Within GGA-PBEsol, tetragonal HfRuPdSi2 in I-4m2, #119 (at the lattice parameters of HfRuNiSi2) is found to have an electronic density of states near the Fermi level (within about 0.2 eV) of 0.357 states/eV per atom, an isotropically averaged Drude plasma energy of 5.353 eV, an unscreened plasma energy in the basal plane of 4.586 eV, a ħω_p,c of 6.626 eV, a product of resistivity and electron mean free path, averaged over directions of 11.60 10⁻¹⁶ Ω m² and a ρ_0λ within the basal plane of 14.93 10⁻¹⁶ Ω m². tetragonal WTiC in I-4m2, #119 was studied in DFT-LDA, where its electronic density of states near the Fermi level (within about 0.2 eV) equals 0.557 states/eV per atom. Within GGA-PBE, L12 Au3Pd in Pm-3m, #221 (remark: doubtful) is found to have an electronic density of states near the Fermi level (within about 0.2 eV) of 0.347 states/eV per atom. tetragonal TiAgCuRu in P4mm, #99 was studied in r²SCAN, where its electronic density of states near the Fermi level (within about 0.2 eV) equals 0.301 states/eV per atom and its average Fermi velocity equals 4.041 10⁵ m/s. Cu3Au-type ZrIr3 (biaxially strained by +1.5% in the (001) plane) was studied in revPBE, where its electronic density of states near the Fermi level (within about 0.2 eV) equals 0.732 states/eV per atom, its average Fermi velocity equals 4.938 10⁵ m/s, its E_strained − E_unstrained equals 8.622 meV per atom and its average in-plane stress (tensile positive) equals 5.516 GPa. hcp Hf in P63/mmc (-2% biaxial strain in the (0001) plane) was studied in GGA-PBE, where its electronic density of states near the Fermi level (within about 0.2 eV) equals 0.809 states/eV per atom, its average Fermi velocity equals 3.805 10⁵ m/s, its E_strained − E_unstrained equals 12.42 meV per atom and its average in-plane stress (tensile positive) equals -4.456 GPa. Within r²SCAN, hexagonal Lu in P63/mmc, #194 is found to have an electronic density of states near the Fermi level (within about 0.2 eV) of 1.649 states/eV per atom, an average Fermi velocity of 3.071 10⁵ m/s, an isotropic shear modulus μ (Hill approximation) of 30.37 GPa, an aggregate Young's modulus Y (VRH) of 74.90 GPa, an elastic stiffness c11 of 92.81 GPa and an elastic stiffness c12 of 32.97 GPa. Experimentally, Lu (P63/mmc) has a shear modulus of 27.2 GPa (hcp, 300 K), a Young's modulus of 68.6 GPa (hcp, 300 K), a C11 of 88.96 GPa (hcp, single crystal, 147.4 K) and a C12 of 32 GPa (single crystal). Within DFT-LDA, B2 ScRu in Pm-3m, #221 (biaxially strained by +1% in the (001) plane) is found to have an electronic density of states near the Fermi level (within about 0.2 eV) of 0.878 states/eV per atom, an average Fermi velocity of 5.388 10⁵ m/s, an isotropically averaged Drude plasma energy of 7.592 eV, an unscreened plasma energy in the basal plane of 7.565 eV, a ħω_p,c of 7.646 eV and a product of resistivity and electron mean free path, averaged over directions of 6.209 10⁻¹⁶ Ω m². hexagonal Ti2InB in P63/mmc, #194 (at the lattice parameters of Ti2InC) was studied in GGA-PBE, where its electronic density of states near the Fermi level (within about 0.2 eV) equals 0.580 states/eV per atom. tetragonal NiZn3 in P4/mmm, #123 (at the lattice parameters of NiCu3) was studied in r²SCAN, where its electronic density of states near the Fermi level (within about 0.2 eV) equals 0.371 states/eV per atom, its isotropically averaged Drude plasma energy equals 7.970 eV, its unscreened plasma energy in the basal plane equals 7.576 eV, its ħω_p,c equals 8.705 eV, its product of resistivity and electron mean free path, averaged over directions equals 7.318 10⁻¹⁶ Ω m² and its ρ_0λ within the basal plane equals 8.011 10⁻¹⁶ Ω m². Within GGA-PBE, 4H-Ag in P63/mmc (-1.5% biaxial strain in the (0001) plane) is found to have an electronic density of states near the Fermi level (within about 0.2 eV) of 0.275 states/eV per atom, an average Fermi velocity of 13.78 10⁵ m/s and an average in-plane stress (tensile positive) of -2.796 GPa. Within WC, ε-Ti2N in P42/mnm is found to have an electronic density of states near the Fermi level (within about 0.2 eV) of 0.492 states/eV per atom. Within r²SCAN, fcc Zr is found to have an electronic density of states near the Fermi level (within about 0.2 eV) of 1.407 states/eV per atom, an average Fermi velocity of 5.006 10⁵ m/s, an isotropic shear modulus μ (Hill approximation) of 33.93 GPa, an aggregate Young's modulus Y (VRH) of 90.31 GPa, an elastic stiffness c11 of 113.8 GPa and an elastic stiffness c12 of 76.68 GPa. Measurements on Zr (P63/mmc) find a shear modulus of 34.54 GPa (298 K, average of experimental values) and a Young's modulus of 95 GPa (298 K, commercial purity). Within PW91, HfNbN in P3m1 is found to have an electronic density of states near the Fermi level (within about 0.2 eV) of 0.237 states/eV per atom and an average Fermi velocity of 3.517 10⁵ m/s. Ti2CuIn in I4/mmm was studied in GGA-PBEsol, where its electronic density of states near the Fermi level (within about 0.2 eV) equals 1.239 states/eV per atom, its average Fermi velocity equals 3.401 10⁵ m/s, its isotropically averaged Drude plasma energy equals 5.263 eV, its unscreened plasma energy in the basal plane equals 5.749 eV, its ħω_p,c equals 4.121 eV and its product of resistivity and electron mean free path, averaged over directions equals 6.750 10⁻¹⁶ Ω m². Within DFT-LDA, hexagonal TiAgAl2 in P-6m2, #187 is found to have an electronic density of states near the Fermi level (within about 0.2 eV) of 0.469 states/eV per atom and an average Fermi velocity of 3.815 10⁵ m/s. Within GGA-PBEsol, Ti2Ag in I4/mmm (on the lattice of Zr2Ag) (remark: doubtful) is found to have an electronic density of states near the Fermi level (within about 0.2 eV) of 0.670 states/eV per atom. tetragonal HfZrTiN3 in I4mm, #107 was studied in DFT-LDA, where its electronic density of states near the Fermi level (within about 0.2 eV) equals 0.342 states/eV per atom. tetragonal AuInBi in P4/nmm, #129 (at the lattice parameters of AuInSb) was studied in r²SCAN, where its electronic density of states near the Fermi level (within about 0.2 eV) equals 0.363 states/eV per atom. tetragonal MoIrCo2 in P4/mmm, #123 was studied in r²SCAN, where its electronic density of states near the Fermi level (within about 0.2 eV) equals 0.685 states/eV per atom, its average Fermi velocity equals 3.331 10⁵ m/s, its spin polarization ratio near the Fermi energy equals 20.34 % and its maximum site-projected spin moment equals 0.812 Bohr magnetons. Within GGA-PBE, tetragonal MoRuCo2 in P4/mmm, #123 (at the lattice parameters of TaRuCo2) is found to have an electronic density of states near the Fermi level (within about 0.2 eV) of 1.022 states/eV per atom, an average Fermi velocity of 2.827 10⁵ m/s and a maximum site-projected spin moment of 0.000 Bohr magnetons. FeSi-type PtGa (at the lattice parameters of PtAl) was studied in GGA-PBEsol, where its electronic density of states near the Fermi level (within about 0.2 eV) equals 0.201 states/eV per atom. lonsdaleite-type Sn was studied in revTPSS (remark: doubtful), where its electronic density of states near the Fermi level (within about 0.2 eV) equals 0.046 states/eV per atom. Within GGA-PBEsol, CaSn in Cmcm is found to have an electronic density of states near the Fermi level (within about 0.2 eV) of 0.507 states/eV per atom, an isotropically averaged Drude plasma energy of 3.101 eV and a product of resistivity and electron mean free path, averaged over directions of 25.31 10⁻¹⁶ Ω m².